DFT results

Task: estimate the r²SCAN result for Bi3AsS2Te4 [R3m].
Answer: electron effective mass 0.22 m0

Q: What does r2SCAN+SOC give for Ta2WMo6 [C2/m] (remark: doubtful: it includes the strain energy of another functional's geometry)?
A: The formation energy per atom is -0.10 eV/atom.

Q: What does HSE06 give for Ca2LaRuO6 [P-1] (remark: doubtful)?
A: The largest atomic spin magnetic moment is 2.232 Bohr magnetons.

Task: estimate the rev-vdW-DF2 result for Li2SnBr6 [P-31m].
Answer: ρ 4.175 g/cm^3, average distance from each atom to its closest neighbor 2.668 Å, length of lattice vector a 6.672 Å, c lattice constant 6.315 Å and mean distance d_avg of the 6 nearest atoms from the Sn site 2.654 Å

Q: What does PET-OMat-S (machine-learned potential) give for Cd3Zn8 [C2/m]?
A: The formation energy per atom is 0.06 eV/atom.

Task: estimate the PBEsol result for CaAg6Sn2 [P4/mmm].
Answer: C33 123.1 GPa, C44 26.85 GPa, Poisson's ratio (Voigt–Reuss–Hill average) 0.379, polycrystalline longitudinal sound velocity 3.542 km s⁻¹, transverse sound velocity vt of the polycrystalline aggregate 1.565 km s⁻¹ and Debye temperature derived from elastic moduli 191.5 K

Q: What does CAM-B3LYP give for NaMg2AlSeS3 [Cm] (biaxially strained by +1% in the (010) plane)?
A: The calculated bandgap energy is 6.88 eV.

Q: What does HSE06 give for Cu2InGaO4 [R-3m]?
A: The bulk elastic modulus is 150 GPa.

Task: estimate the LMBJ result for MgGeO3 [P21/m].
Answer: electron effective mass 0.52 m0

Q: What does PBEsol give for Ba4PtAg [C2/m]?
A: The formation energy per atom is -0.36 eV/atom.

Task: estimate the PET-OMAD-S (machine-learned potential) result for TaMoN [P4/nmm] (under uniaxial strain of +2% in the [001] direction).
Answer: elastic strain energy 6.884 meV/atom and uniaxial stress σ (positive in tension) 8.812 GPa

Task: estimate the r²SCAN result for Ti2NbCo4Ge4 [Immm].
Answer: longest Ti–X distance (X = first-shell neighbor) 2.756 Å

Q: What does SevenNet-l3i5 (machine-learned potential) give for Ca2Si3O8 [C2/m]?
A: The volume is 10.7 Å³/atom.

Q: What does PBEsol give for Li2CaMgBr6 [R3] (in the Li2CaMgCl6 lattice)?
A: The C33 is 79.70 GPa, the C44 is 22.89 GPa, the Poisson's ratio (Voigt–Reuss–Hill average) is 0.358, the polycrystalline longitudinal sound velocity is 4.418 km s⁻¹, the transverse sound velocity vt of the polycrystalline aggregate is 2.078 km s⁻¹ and the Debye temperature derived from elastic moduli is 252.1 K.

Task: estimate the PBEsol result for K2TeI2Br2 [Amm2].
Answer: formation energy per atom -1.13 eV/atom

Q: What does HSE06 give for NaLiRaSnSe4 [I-4] (-1.6% biaxial strain in the (001) plane)?
A: The out-of-plane strain ε⊥ for the (001) orientation is 1.809 %.